DFT results

Within r²SCAN+SOC, CoPtAl2 (space group P4/mmm) (remark: doubtful: the cell and its end members may not have kept one structure) is found to have a mixing energy relative to CoAl and PtAl in the Pm-3m structure of 6.157 meV atom⁻¹.
Within LDA, Co3PtAl4 (space group Im-3m) (remark: doubtful: it includes the strain energy of another functional's geometry) is found to have a mixing energy relative to CoAl and PtAl in the Pm-3m structure of 51.02 meV atom⁻¹.